crystal & space group & system & method & remark & N(E) within ~0.2 eV of E_F [states/eV per atom] \\
\hline
FeCl2F6 & R-3 & on the lattice of OsCl2F6 & rev-vdW-DF2 & doubtful: the average over energy may be far from the value at the Fermi level itself, and can even change the other way & 0.624 \\
Sr3Cu2Sn2 & Immm & - & PBEsol & - & 0.666 \\